Computed values

According to GGA-PBEsol, CaMn2As2 (calcium manganese arsenide) (space group P-3m1) (remark: not the ground state) has a DOS within ~0.2 eV of E_F of 0.681 states/eV per atom, an electron spin polarization in an energy window around E_F of 9.69 %, a largest atomic spin magnetic moment of 2.224 Bohr magnetons, a magnetocrystalline anisotropy per atom (positive favours an easy axis over an easy plane) of -0.144 meV atom⁻¹, a magnetocrystalline anisotropy constant K (K > 0 for an easy axis) of -1.271 MJ/m³ and an orbital moment of the most magnetic element of 0.020 Bohr magnetons. According to GGA-PBEsol, Ti2V2C3 (titanium vanadium carbide) (space group R-3m) has an atomic volume of 10.4 Å³ per atom. At the DD-RSH-CAM level, ordered Mg0.25Cd0.25Zn0.25Hg0.25Se (space group Pmm2) shows a calculated lowest direct bandgap of 1.733 eV. At the SevenNet-l3i5 (machine-learned potential) level, intermetallic LaBi2 (space group Cmce) shows an E_f of -0.73 eV/atom. At the r²SCAN level, Sc3C2 (space group R-3m) shows a DOS within ~0.2 eV of E_F of 0.259 states/eV per atom. According to HSEsol, Ruddlesden-Popper Ba2ZrO4 (space group I4/mmm) (+1% uniaxial strain along [001]) has a calculated electronic band gap of 4.59 eV. According to HSE, SnSiO4 (space group P312) (P312 order with 12% unlike pairs) has a calculated electronic band gap of 3.95 eV. According to r²SCAN+rVV10, CaAg2S2 (calcium silver sulfide) (space group P-3m1) has a strong-absorption onset (α = 10 μm⁻¹) of 3.250 eV, a reflectivity at 589 nm of 21.86 %, a n(589 nm) of 2.734, an Im(ñ) at 589 nm of 0.232, a n(193 nm) of 2.131 and an Im(ñ) at 193 nm of 1.689.